Calculated properties

Crystal & Symmetry & Case & Method & Result \\
\hline
tetragonal Mg₂AgAlSe₄ & I4̄2m, #121 & (100)-oriented surface, 11.9 Å thick & HSEsol & IP 6.5 eV \\
ZrPd6Au2 & C2/m & - & DFT-PBEsol & ΘD (elastic) 301.5 K \\